First-principles data

Calculations on C hopping between interstitial positions in Ru2Al3 (I4/mmm, #139) with RPBE on rescaled r2SCAN geometries (remark: not checked against measurements) yield an Em along [001] (no ZPE) of 1.68 eV and an activation energy for migration parallel to [001] including r2SCAN zero-point energy of 1.66 eV.
Calculations on Cl hopping between interstitial positions in MoP (P-6m2, #187) (Cl kicks out P and takes its lattice site en route) with PBEsol on rescaled r2SCAN geometries (remark: not checked against measurements; the small cell strains the saddle, raising its energy; reaching this path from the most stable site may cost more) yield an Em along [001] (no ZPE) of 2.55 eV and an activation energy for migration parallel to [001] including r2SCAN zero-point energy of 2.52 eV.
Calculations on O hopping between interstitial positions in Ta4N5 (I4/m, #87) with RPBE on rescaled r2SCAN geometries (remark: not checked against measurements) yield an Em along [001] (no ZPE) of 1.64 eV and an activation energy for migration parallel to [001] including r2SCAN zero-point energy of 1.62 eV.
With PBEsol on rescaled r2SCAN geometries, we obtain for Cl hopping between interstitial positions in NbN (P-6m2, #187) (stable configuration: substitutional Cl on the N sublattice plus the ejected N atom) (remark: not checked against measurements; the small cell strains the interstitial, raising its energy; the small cell strains the saddle, raising its energy; a lower path may have been missed; reaching this path from the most stable site may cost more) an Em along [001] (no ZPE) of 3.28 eV and an activation energy for migration parallel to [001] including r2SCAN zero-point energy of 3.27 eV.
Calculations on He hopping between interstitial positions in Ta (P42/mnm, #136) with PBEsol on rescaled r2SCAN geometries (remark: not checked against measurements) yield an Em along [001] (no ZPE) of 0.51 eV and an activation energy for migration parallel to [001] including r2SCAN zero-point energy of 0.49 eV.